AlAu (#11), C at a vacancy of Au near Au on Al's site, replacing one 2e Al atom whose nearest neighbor is Au at 2.61 Å, cell with β = 92° | DFT-PBEsol (remark: not checked against measurements; a lower pair with a displaced host atom isn't counted; may depend on the cell's size) | formation energy relative to that of C's most stable site (extreme Au-rich limit, where a native defect costs no energy): 0.22 eV | formation energy relative to that of C's most stable site (extreme Al-rich limit, where a native defect costs no energy): 2.03 eV | formation energy relative to that of C's most stable site (chemical potentials midway between their two extremes): 1.08 eV